Simulation summary

Compound & System & Method & Remark & Activation energy for molecular desorption from the Arrhenius equation at 250 °C [eV] & log10 of the desorption prefactor of the molecularly adsorbed species in s⁻¹ at 250 °C & log10 of the rate coefficient for molecular desorption in s⁻¹ at 150 °C & log10 of the rate coefficient for molecular desorption in s⁻¹ at 250 °C & log10 of the rate coefficient for molecular desorption in s⁻¹ at 350 °C & log10 of the rate coefficient for molecular desorption in s⁻¹ at 450 °C \\
\hline
bare tetragonal W2N(001), of the β-Mo2N type & MoO2Cl2 adsorbed, 1.46 nm² periodic slab model & transition-state theory on r2SCAN+rVV10 & not checked against measurements; the slab has a lower form & 6.85 & 19.5 & -62.2 & -46.5 & -36.0 & -28.3 \\